Computed values

At the PBEsol level, P substituting for Se (site 1 of 2) in Y4ZnSe3 in I4/mmm (1 in 12) shows an average DOS within approximately ±0.4 eV of the Fermi level of 0.528 states/eV per atom.

According to BEEF-vdW, a neutral carbon interstitial (C(i)) in Ba2TaRuO6 in P4/mmm (30-atom cell) has an average DOS within approximately ±0.4 eV of the Fermi level of 0.133 states/eV per atom, a spin polarization P close to the Fermi level of -36.00 %, a total magnetic moment per cell of 1 μ_B and a highest spin magnetic moment among all atomic sites of 0.546 μ_B.

According to MVS, a neutral missing arsenic atom (v(As)) in InGa2N2As in Imm2 (30-atom cell) has an average DOS within approximately ±0.4 eV of the Fermi level of 0.130 states/eV per atom.

According to r2SCAN+D3(BJ), oxygen substituting for nitrogen (O(N)) (site 3 of 4) in ordered Hf0.375Ti0.625N in R-3m (4.17% O) has an average DOS within approximately ±0.4 eV of the Fermi level of 0.369 states/eV per atom.

According to r2SCAN, Pt2CuGa in P4/mmm has an average DOS within approximately ±0.4 eV of the Fermi level of 0.216 states/eV per atom.

According to HISS, NbPd6Zn in P4/mmm has an average DOS within approximately ±0.4 eV of the Fermi level of 0.212 states/eV per atom.

At the HSE06 level, a neutral missing tin atom (v(Sn)) (9-fold site) in SrPdSn3 in I4mm (25-atom cell) shows an average DOS within approximately ±0.4 eV of the Fermi level of 0.318 states/eV per atom.

At the HISS level, Nb4Mo3Ru7 in P2/m shows an average DOS within approximately ±0.4 eV of the Fermi level of 0.353 states/eV per atom.